Computed values

| formula | space group | method | remark | net moment [μB per atom] |
|---|---|---|---|---|
| Lu-Tl compound LuTl₃ | Pm3̄m, No. 221 | PBE | - | 0.00 |
| RbLa₂Br₄Cl | I4/mcm, No. 140 | r2SCAN | - | 0.00 |
| Th-Mn compound ThMn | Pm3̄m, No. 221 | r2SCAN | - | 1.65 |
| Nb2Ru3Si2 | R3m | r2SCAN | - | 0.00 |
| defect chalcopyrite zinc aluminum telluride | - | HSEsol | - | 0.00 |
| tantalum niobium nitride (TaNbN) | Pca2₁, No. 29 | PBEsol | - | 0.00 |
| CH₄SCl₄ | P1̄, No. 2 | r2SCAN+D4 | - | 0.00 |
| RhAsO₄ | I4₁md, No. 109 | r2SCAN+rVV10 | - | 0.00 |
| EuCO2Cl | C2/m | r2SCAN | - | 1.40 |
| zinc tungstate | P6₄22, No. 181 | PBE | - | 0.00 |
| cesium zinc fluoride (Cs₂ZnF₄) | Cmcm, No. 63 | r2SCAN | - | 0.00 |
| ScCrIrO6 | P-31c | r2SCAN | - | 0.00 |
| PbSe | P4/m | r2SCAN+rVV10 | - | 0.00 |
| manganese iron selenide (MnFeSe₂) | Pna2₁, No. 33 | r2SCAN+rVV10 | - | 0.25 |
| CsLuHf2O6 | Immm | r2SCAN+rVV10 | - | 0.00 |
| cesium zinc gallium arsenide (CsZnGaAs₂) | I4̄m2, No. 119 | r2SCAN+rVV10 | - | 0.00 |
| ruthenium vanadium oxide (RuVO₄) | I4₁md, No. 109 | r2SCAN | the magnetic order is undecided | 0.17 |
| La-Mn-Ga-Sn compound LaMn₆GaSn₅ | R3m, No. 160 | r2SCAN | - | 0.00 |
| Ca-Sc-Pt compound Ca₆ScPt₃ | P6₃mc, No. 186 | PBE | - | 0.00 |
| U₃As₂N₂ | R3̄m, No. 166 | r2SCAN | - | 0.86 |
| OsWO2Cl6 | Pc | r2SCAN+rVV10 | - | 0.00 |
| Ti-Ni-In compound Ti₂Ni₂In | P4₂/mnm, No. 136 | r2SCAN | - | 0.00 |
| TlSbO₃ | P3̄, No. 147 | r2SCAN+rVV10 | - | 0.00 |
| Mg₃(BO₃)(OH)₃ | P6₃/m, No. 176 | r2SCAN+rVV10 | - | 0.00 |